{"compound": "ferroelectric orthorhombic HfO2", "system": "As(O) center, at the 4a Wyckoff position with 3 Hf + 1 O neighbours, average distance 2.21 Å", "method": "r2SCAN", "Bader charge of the As atom (defect charge +7) [e]": 2.89}